First-principles data

Al2InScCu4S4Se4 (space group C2), biaxially strained by +2% in the (100) plane, cell otherwise fixed; DFT (PBEsol); E_strain 7.966 meV/atom; mean biaxial stress (tension positive) 3.082 GPa
cubic ZnTe, shear strain of +1.2% between the [110] and [001] directions; Stillinger-Weber (force field); E_strain 0.291 meV/atom; shear component of the stress tensor 0.254 GPa
ScY3O6 (space group R-3), uniaxially strained by +4.5% along [0001]; DFT (PBEsol); E_strain 11.12 meV/atom; σ (uniaxial, tension positive) 6.049 GPa
Ag8Ni (space group I4/mmm), shear strain of +6.75% between the [001] and [100] directions; EAM (force field); E_strain 12.49 meV/atom; shear component of the stress tensor 3.558 GPa
PtK2Br6 (space group P4/mnc), biaxially strained by +2.25% in the (001) plane, cell otherwise fixed; PET-OMAD-S (machine-learned potential); E_strain 2.252 meV/atom; mean biaxial stress (tension positive) 0.509 GPa
SnAuCu (space group I4/mmm), biaxially strained by +3% in the (001) plane; r²SCAN+SOC (remark: doubtful); E_strain 9.774 meV/atom
CuUKS3 (space group Cmcm), uniaxially strained by +1.5% along [001]; CHGNet 0.3.0 (machine-learned potential); E_strain 0.790 meV/atom; σ (uniaxial, tension positive) 0.706 GPa
Al3B4N6As (space group R3m), biaxially strained by -0.8% in the (0001) plane; PET-MAD-S 1.6 (machine-learned potential); E_strain 1.841 meV/atom; mean biaxial stress (tension positive) -4.210 GPa
GaIn3PAs3 (space group Cm), biaxially strained by +2% in the (001) plane; DFT (r2SCAN); E_strain 6.911 meV/atom; mean biaxial stress (tension positive) 2.077 GPa
Zr4HfN5 (space group I4/mmm), biaxially strained by +1.2% in the (001) plane; PET-MAD-S 1.6 (machine-learned potential); E_strain 5.519 meV/atom; mean biaxial stress (tension positive) 5.929 GPa
Pd5Ru (space group C2/m), uniaxially strained by -1.6% along [100]; MACE-MPA-0 (machine-learned potential); E_strain 2.155 meV/atom; σ (uniaxial, tension positive) -2.855 GPa
Sn5S7 (space group P-3m1), biaxially strained by +1.6% in the (0001) plane, cell otherwise fixed; r²SCAN+rVV10 (remark: doubtful); E_strain 4.346 meV/atom
rhombohedral Bi (space group R-3m), uniaxially strained by -1.5% along [11-20]; DFT (PBEsol); E_strain 1.305 meV/atom; σ (uniaxial, tension positive) -0.763 GPa
C4H8I4Sn (space group P-42_1c), biaxially strained by +1.5% in the (110) plane; MACE-MPA-0+D3(BJ) (machine-learned potential) (remark: doubtful: it relaxed to a cell whose proportions differ from the given one's by over 8%); E_strain 0.465 meV/atom; mean biaxial stress (tension positive) 0.257 GPa
SnCdCu2Te4 (space group I-42m), uniaxially strained by +1% along [110]; DFT (r2SCAN); E_strain 0.514 meV/atom; σ (uniaxial, tension positive) 0.574 GPa
BaTiAs2O8 (space group P-3), +3% biaxial strain in the (0001) plane; DFT (r2SCAN); E_strain 4.804 meV/atom; mean biaxial stress (tension positive) 1.945 GPa
Ag2CaBaAs2 (space group P-3m1), uniaxially strained by +0.75% along [11-20]; BEEF-vdW; E_strain 0.331 meV/atom; σ (uniaxial, tension positive) 0.569 GPa
Ni3ZrGe2Si2 (space group Pm), shear strain of +1.8% between the [010] and [100] directions; SevenNet-l3i5 (machine-learned potential); E_strain 0.689 meV/atom; shear component of the stress tensor 0.834 GPa
MgTe (space group Fm-3m), +1% uniaxial strain along [001]; CHGNet 0.3.0 (machine-learned potential); E_strain 0.237 meV/atom; σ (uniaxial, tension positive) 0.266 GPa
Cu2NiTi (space group P2_1/m), biaxially strained by +1% in the (001) plane; PET-OMAD-S (machine-learned potential); E_strain 2.011 meV/atom; mean biaxial stress (tension positive) 2.606 GPa
Mg2SeS (space group P-4m2), uniaxially strained by -2% along [100]; SevenNet-l3i5 (machine-learned potential); E_strain 1.580 meV/atom; σ (uniaxial, tension positive) -1.016 GPa
Sr4CrFeO6 (space group C2/m), +1.6% uniaxial strain along [001], other dimensions held; vdW-DF2 (remark: doubtful); E_strain 3.732 meV/atom; σ (uniaxial, tension positive) 1.131 GPa
Pb5GeO8 (space group P-1), +2% biaxial strain in the (001) plane; rev-vdW-DF2; E_strain 4.688 meV/atom; mean biaxial stress (tension positive) 2.359 GPa
Co6FeHf2 (space group C2/m), biaxially strained by +3% in the (010) plane, cell otherwise fixed; PET-OMat-S (machine-learned potential); E_strain 24.47 meV/atom; mean biaxial stress (tension positive) 9.643 GPa
NbTe4 (space group P4/mcc), biaxially strained by -1.5% in the (100) plane; MACE-MPA-0 (machine-learned potential); E_strain 3.758 meV/atom; mean biaxial stress (tension positive) -1.400 GPa
PdCs2F3Br (space group Amm2), biaxially strained by -2.25% in the (001) plane; DFT (PBEsol); E_strain 3.252 meV/atom; mean biaxial stress (tension positive) -0.903 GPa
Sn3HfO8 (space group Cmmm), biaxially strained by -1.5% in the (100) plane; DFT (PBEsol); E_strain 9.598 meV/atom; mean biaxial stress (tension positive) -8.223 GPa
Zn6AgCuMg (space group Cm), biaxially strained by +1.5% in the (010) plane; SevenNet-l3i5 (machine-learned potential); E_strain 1.171 meV/atom; mean biaxial stress (tension positive) 0.786 GPa
Al3Cu8CoTi4 (space group P4/mmm), biaxially strained by +0.8% in the (001) plane; DFT (r2SCAN) (remark: doubtful); E_strain 0.724 meV/atom; mean biaxial stress (tension positive) 0.991 GPa
α-Ta2C (space group P-3m1), biaxially strained by -1.5% in the (10-10) plane; MACE-MPA-0 (machine-learned potential); E_strain 11.18 meV/atom; mean biaxial stress (tension positive) -8.865 GPa
CdCN2 (space group R-3m), biaxially strained by -1.6% in the (0001) plane; DFT (PBEsol); E_strain 3.006 meV/atom; mean biaxial stress (tension positive) -2.186 GPa
L21 Fe2MnSi, biaxially strained by -2% in the (001) plane; CHGNet 0.3.0 (machine-learned potential); E_strain 1.606 meV/atom; mean biaxial stress (tension positive) -1.239 GPa